Calculated properties

Q: What does r²SCAN give for the Frank partial of vacancy type in BP [F-43m] (Burgers vector 1/3⟨111⟩, line along ⟨110⟩, fault plane (111), lowest core structure found, dipole array with cores 13 Å apart) (remark: the same calculation in HSE06 missed its lab check)?
A: The highest filled level above the bulk valence band (over both cores, with a bulk gap of 1.42 eV) is 0.30 eV and the lowest empty level above the bulk valence band (over both cores, with a bulk gap of 1.42 eV) is 0.93 eV.

Task: estimate the a mean-field microkinetic model on rev-vdW-DF2 (worse than guessing on published processes) result for thermal atomic layer deposition of rhodium on the Rh(111) surface with Rh(Me-amd)(CO)2 followed by O3 and then H2 (doses: 10 Pa for 2 s then 100 Pa for 10 s then 100 Pa for 10 s, with 5 s purges, Me-amd: N,N'-dimethylacetamidinate) (remark: this model missed its lab check; depends on steps whose barriers are unknown; the model has no sink for the precursor's carbon, so any that stays limits growth; rests on which adsorbates are assumed to crowd each other; the precursor may go on decomposing, so the real window may end far lower; the film may be impure; the window has gaps).
Answer: lowest temperature of the ALD window (scanned from 50 to 400 °C) 175 °C

Q: What does HSE06 give for a Zr_La center in hexagonal La2O3 (total magnetization (μB): 1 for q = 0, 0 for q = -1) (remark: such barriers missed their lab check, and real ones can be far lower)?
A: The classical capture barrier from the configuration-coordinate curves (electron capture at charge 0) is 0.02 eV and the Marcus capture barrier (electron capture at charge 0) is 0.03 eV.

Task: estimate the PBE0-D3(BJ)//ωB97X-D3(BJ) (ωB97X-V for some structures) result for the gas-phase silylation Ru(Me-amd)2(CO)2 + Si2H6 → Ru(Me-amd)(SiH3)(CO)2 + SiH3N(C(CH3)(NCH3))(CH3) (Me-amd: N,N'-dimethylacetamidinate) (remark: not checked against measurements).
Answer: reaction enthalpy at 298 K -40.8 kJ/mol

Q: What does PBE0-D3(BJ)//ωB97X-D3(BJ) give for the gas-phase dissociative electron attachment e⁻ + n-C6H14 → CH3CH2CH2CH2CH2⁻ + CH3 (parent molecule: hexane) (remark: not checked against measurements)?
A: The thermochemical threshold energy at 0 K is 3.86 eV.

Task: estimate the r²SCAN+rVV10 result for the reaction SiCl2(g) → SiCl2* (addition to dangling bonds; one Si atom bonds to the bare site) at a bare Si atom on otherwise H-covered 4H-SiC(0001) (neighbouring Si atom carrying H, lateral cell area 0.98 nm²) (remark: this method missed its lab check on barriers; no saddle was found).
Answer: activation barrier (from the start of the path) 0.00 eV

Q: What does r²SCAN + one-dimensional multiphonon theory with HSE06 coupling give for a Pd_Hf center in m-HfO2 (N↑ − N↓ equivalent to 1 μB at q = -1 and 0 μB at q = -2, higher-lying local minimum at q = -2) (remark: a lower electronic state was found; such values missed their lab check badly, and real capture can be far faster)?
A: The direct multiphonon capture cross-section at 300 K (electron capture at charge -1) is 9.8e-20 cm².

Task: estimate the LC-ωPBE-D3(BJ)/SMD//B3LYP-D4 result for the GeH(SiH3)(OH)-SiH3 + HO2⁻ reaction in aqueous solution (Ge–Si bond oxidation, SiGe cluster model) (1 M etchant, +3 explicit H2O, multi-step oxidation) (remark: this method missed its lab check; the change with temperature is unreliable; ωB97M-V's barriers for Ge and SiGe are far above those from measured etch rates).
Answer: log10 of the Eyring rate per bond in s⁻¹ (80 °C, 1 mol/L of etchant) 1.4

Task: estimate the HSE06 on r²SCAN geometries result for glide on (110) with slip vector 1/2[1-10] in cubic CdSe [F-43m] (remark: not checked against measurements).
Answer: unstable stacking fault energy (relaxed only along the normal) 654 mJ/m²

Q: What does DLPNO-CCSD(T)/CBS//B3LYP-D4 plus ωB97M-V/SMD solvation give for the aqueous cleavage of the Si-Si bond of Si(OH)3-SiH3 (a cluster model of silicon) by F⁻ (3 further explicit waters, etchant at 1 mol/L, associative path) (remark: this method missed its lab check)?
A: The Gibbs energy barrier at 25 °C (largest rise from the reactants or any minimum reached first) is 55.3 kJ/mol and the log10 of the Eyring rate per bond in s⁻¹ (25 °C, 1 mol/L of etchant) is 3.1.

Task: estimate the r²SCAN+rVV10 result for a surface Al atom (bonded to 3 O and F, and to Cl of the adsorbate; 3.0 Å below the adsorbate-free surface's top heavy atom) beside reacted HfCl4 (split into Cl3Hf (on F and O) and Cl (on Al)) on non-crystalline Al2O3 carrying 7.2 fluorine atoms per nm² of surface (0.90 nm⁻² coverage) (remark: one small patch, and a learned potential made the glass; the surface is metastable, as it has a lower form; other products may be lower).
Answer: shortest bond length Al-O 1.76 Å, longest bond length Al-O 1.83 Å, bond length Al-F 1.94 Å and bond length Al-Cl (to the adsorbate) 2.25 Å

Task: estimate the r²SCAN-D4/SMD//B3LYP-D4 result for the aqueous oxidation of the Si-Si bond of SiH3-SiH3 (a cluster model of silicon) by H2O2 with H3O⁺ (3 further explicit waters, etchant at 1 mol/L, its parts already together, one-step oxidation) (remark: this method missed its lab check).
Answer: Gibbs energy of the reactant complex relative to the separated reactants (25 °C) 27.8 kJ/mol, Gibbs energy of the transition state relative to the separated reactants (2 Si-O bonds form, Si-Si breaks, O-O breaks and 3 H transfers, 25 °C) 82.5 kJ/mol and Gibbs energy of the product complex relative to the separated reactants (25 °C) -476.8 kJ/mol

Q: What does r²SCAN give for interstitial He in NiSi [Pnma] (most stable site, He next to 4 Si and 6 Ni) (remark: rough, from a coarse k-mesh)?
A: The relaxation volume is 6.9 Å³.

Task: estimate the harmonic transition-state theory on r²SCAN+rVV10//rev-vdW-DF2 result for the reaction of adsorbed Al(CH3) with adsorbed H to form adsorbed Al and adsorbed CH4 on Co(0001) (remark: the same calculation in rev-vdW-DF2 missed its lab check on barriers).
Answer: log10 of the forward rate constant in s⁻¹ (200 °C, per site at unit coverages) -10.8, log10 of the forward rate constant in s⁻¹ (300 °C, per site at unit coverages) -6.7, log10 of the forward rate constant in s⁻¹ (400 °C, per site at unit coverages) -3.9 and log10 of the backward rate constant in s⁻¹ (300 °C, per site at unit coverages) 1.7

Task: estimate the rev-vdW-DF2 result for an adlayer of atomic N on Al-terminated γ-TiAl(110) (A = 1.37 nm²) (remark: not checked against measurements; the surface itself rearranges; lies above a mixture of thinner and denser layers in rev-vdW-DF2).
Answer: mean formation energy per adsorbate (6.6 per nm², against N2(g)) -1.75 eV and mean formation energy per adsorbate (8.8 per nm², against N2(g)) -1.65 eV

Task: estimate the r²SCAN+rVV10 result for a Ti atom (in C9H21O3Ti; bonded to 3 O, and to N of the surface) of the adsorbed product of the step N-H* + Ti(OiPr)4 → N-Ti(OiPr)3* + iPrOH on β-Si3N4(0001) surface with 6.0 NH2 and 6.0 NH groups per nm² (0.67 nm⁻² coverage) (remark: the product may have lower forms).
Answer: shortest bond length Ti-O 1.80 Å, longest bond length Ti-O 1.83 Å, bond length Ti-N (to the surface) 1.89 Å and height above the adsorbate-free surface's top heavy atom 1.8 Å

Q: What does PBEsol give for anatase-type TiO2 with Zr occupying 4 of the Ti sites in 8 formula units (one SQS realization, zero-stress geometry, s.g. P21, axes in the parent anatase setting with a ≤ b) (remark: the same calculation in PBEsol on the r2SCAN+rVV10 structure missed its lab check)?
A: The optical permittivity along a is 5.54, the optical permittivity along b is 5.54 and the optical permittivity along c is 5.12.

Q: What does ωB97M-V//PBE0-D3(BJ) give for the gas-phase reaction MoCl(OH)4 → Mo(OH)4 + Cl?
A: The bond dissociation enthalpy at 298 K is 311.6 kJ/mol, the Gibbs energy of reaction at 298 K and 1 bar is 266 kJ/mol, the Gibbs energy of reaction at 500 K and 1 bar is 235 kJ/mol and the Gibbs energy of reaction at 700 K and 1 bar is 205 kJ/mol.

Task: estimate the r²SCAN-D4//PBE0-D3(BJ) result for the gas-phase reaction InCpCl2 → InCl2 + Cp (remark: not checked against measurements).
Answer: bond dissociation enthalpy at 298 K 201.6 kJ/mol

Q: What does RPBE//rev-vdW-DF2 give for the reaction of adsorbed ZnF with adsorbed H to form adsorbed Zn and adsorbed HF on Mo(110) (remark: probably too high; only an estimate, as no saddle converged)?
A: The activation barrier from the separately adsorbed reactants is 1.22 eV.

Task: estimate the ωB97M-V//ωB97X-D3(BJ) result for the gas-phase dissociation CF3OCF=CF2⁺ → CF2CFO + CF3⁺ (parent molecule: perfluoro(methyl vinyl ether)) (remark: not checked against measurements).
Answer: dissociation energy at 0 K 1.91 eV

Task: estimate the r²SCAN+rVV10 result for the reaction Si-C + HF → Si-F + H-C of one molecule with one Si-C bond in organosilicate glass (SiCOH) with CH2 as a quarter of its bridges (modelled as Si32C16O48H32) (at one 1.86 Å bond picked as typical, with the attacked Si bonded to 2 O and 2 C, and the leaving C to 2 H and 2 Si at angles of 108°, 110° and 118° to the bond, at the transition state) (remark: the glass is a bond-switching model).
Answer: imaginary wavenumber with the rest of the glass held still 567 cm-1, distance from the attacked Si to the leaving C 2.19 Å, distance from the attacked Si to the molecule's F 2.02 Å, distance from the molecule's F to the transferred H 1.27 Å and distance from the leaving C to the transferred H 1.26 Å

Q: What does HSE06-D3(BJ)//r²SCAN+rVV10 give for the reaction O-SiH(NMe2)2* + N2O → O-Si(NMe2)2(OH)* + N2 (oxidant's insertion; following O-H* + SiH(NMe2)3 → O-SiH(NMe2)2* + HNMe2; the grafted Si is bonded to one O of the surface) on α-cristobalite SiO2(101) with 4.9 single silanols per nm² (1.63 nm² cell) (remark: not checked against measurements)?
A: The activation barrier (from the adsorbed state) is 2.25 eV, the transition-state energy (relative to the separated reactants) is 1.94 eV, the reverse barrier (from the adsorbed products) is 6.19 eV and the overall barrier (largest rise from any state to a later one, desorption included) is 2.25 eV.

Q: What does r²SCAN+rVV10 give for a surface S atom (bonded to 3 Zn, and to Hf of the adsorbate; 1.7 Å below the adsorbate-free surface's top heavy atom) beside the adsorbed product of the step S-H* + HfCl4 → S-HfCl3* + HCl on zinc-blende ZnS(110), with one H2S for each top Zn, a third of them split into SH and H (0.82 nm⁻² coverage) (remark: the surface is metastable, as it has a lower form; the product may have lower forms)?
A: The shortest bond length S-Zn is 2.35 Å, the longest bond length S-Zn is 2.38 Å and the bond length S-Hf (to the adsorbate) is 2.77 Å.

Task: estimate the transition-state theory on r²SCAN+rVV10 (no better than guessing on published processes) result for the initial uptake of dichlorobis(cyclopentadienyl)hafnium with no inhibitor on TiN(111), with a full layer of O in the places of the next N, and H on one O in three versus amorphous SiO2 with 4.1 OH per nm² (precursor at 10 Pa) (remark: this method missed its lab check on sticking probabilities; first steps on ideal surfaces, not a film's selectivity; one patch of a glass that a learned potential made; the reference surface relaxed to a lower form; the slab has a lower form; this approach missed its lab check on selectivity; uptake on SiO2 may be too low; uptake on oxidised TiN may be too low).
Answer: log10 of the uptake rate on oxidised TiN over that on SiO2 (250 °C) -7.9 and log10 of the uptake rate on oxidised TiN over that on SiO2 (350 °C) -6.5

Q: What does LAK on r²SCAN geometries give for an In atom (bonded to 5 O; 3.63 Å from the defect) at an O vacancy holding one H (charge -1; as H on metal; the missing O was bonded to 3 In and 1 Ga; nearest metals In at 1.6 Å, In at 1.7 Å, In at 2.5 Å, In at 3.3 Å and In at 3.4 Å) in amorphous InGaZnO_x (In/Ga/Zn molar ratio 4/1/1) (remark: such values missed their lab check, which had only other elements; a learned potential made the glass; it may ionize in a larger cell; metals trap two of the electrons, and in HSE06 such forms are almost never as stable as charge +1)?
A: The quadrupole coupling C_Q of ¹¹⁵In is -178 MHz.

Task: estimate the ωB97X-D3(BJ) result for the gas-phase reaction Si(CH3)3(OCH3) + SiH(OSiH3)3 → Si(CH3)3(Si(OSiH3)3) + CH3OH (second reactant: a molecular model of a hydride; surface modeled: silica).
Answer: activation entropy at 298 K and 1 bar (from separated reactants, singlet path) -187.0 J/(mol K) and zero-point contribution to the activation enthalpy (from separated reactants, singlet path) 5.2 kJ/mol

Task: estimate the HSE06 result for an Cr atom at an interstitial site inside a suspended 2H-WSe2 monolayer (remark: the same atoms are lower as another defect; such sites, shapes and spins missed their lab check).
Answer: net spin moment (charge 0) 2 μB, distance from the Cr atom to its nearest neighbour, W (charge 0) 2.31 Å, Bader charge of the Cr atom (charge 0) 0.73 e, net spin moment (charge -1) 3 μB, distance from the Cr atom to its nearest neighbour, W (charge -1) 2.35 Å and Bader charge of the Cr atom (charge -1) 0.72 e

Task: estimate the BEEF-vdW on rescaled rev-vdW-DF2 geometries result for one palladium atom incorporated on the scandium sublattice of Al3Sc at 4.9 Å below the Al/Sc-terminated (111) face (remark: the same calculation in rev-vdW-DF2 missed its lab check on pure metals).
Answer: substitution energy (Pd taken from solid Pd, Sc returned to solid Sc) 1.24 eV

Q: What does r²SCAN with spin–orbit coupling give for SrSi2 [P4332] (r2SCAN structure) (remark: its Fermi surface is small, so slight doping could change this greatly; it has a gap, or nearly one, in some functional, so may be no metal)?
A: The ballistic conductance per area (across the (001) plane) is 0.0263 ×10¹⁵ S/m², the ballistic conductance per area (across the (110) plane) is 0.0273 ×10¹⁵ S/m² and the ballistic conductance per area (across the (111) plane) is 0.0277 ×10¹⁵ S/m².

Task: estimate the B2GP-PLYP-D3(BJ)//ωB97X-D3(BJ) result for the gas-phase ion-pair formation e⁻ + AsEt3 → AsEt2⁻ + C2H5⁺ + e⁻ (remark: not checked against measurements).
Answer: thermochemical threshold energy at 0 K 9.92 eV

Q: What does r²SCAN give for Si on V's site paired with one V vacancy in VSi2 [P6222] (remark: not checked against measurements; uses lower magnetic states in which it wasn't relaxed)?
A: The binding energy (positive if they attract) (V vacancy and Si on V's site) is 0.33 eV.